Calculated properties

Within SevenNet-l3i5 (machine-learned potential), RuIrGeSi (Cmmm) is found to have a formation energy per atom of -0.34 eV atom⁻¹.
Within PBEsol+DMFT, ScNi3B2 (P6/mmm) is found to have a max. long-lived d moment (PM state) of 0.064 μ_B, a maximum instantaneous local moment of a d shell of 1.053 μ_B and a quasiparticle mass enhancement factor m*/m$_{b}$ of 1.175.
stibnite (Sb$_{2}$S$_{3}$) (+4.5% equibiaxial strain in (001)) was studied in rVV10, where its ΔE vs. the undeformed cell equals 17.96 meV per atom and its mean in-plane normal stress in the tension-positive convention equals 2.340 GPa.
K2FeGeTe4 (I-42m) was studied in M06-SX, where its V/N equals 32.8 Å^3/atom.
Within DFT-HSE06, Ti₃MoCN (Imm2, orthorhombic) is found to have a density of states within about 0.2 eV of the Fermi energy of 0.317 states/eV per atom.
Within TASK, Ca$_{2}$Co$_{4}$B$_{4}$ON (Cmmm) (uniaxial strain ε = +1.2% along [100]) is found to have a density of states within about 0.4 eV of the Fermi energy of 0.475 states/eV per atom.
Within DFT (LDA), the Hf-Ni-Ga compound HfNiGa (I4mm) is found to have a formation energy per atom of -0.48 eV atom⁻¹.
Within Stillinger-Weber (force field), ordered HgS$_{0.25}$Te$_{0.75}$ (R3m) (remark: without LO-TO splitting) is found to have an ω$_{max}$(Γ) of 315 cm⁻¹.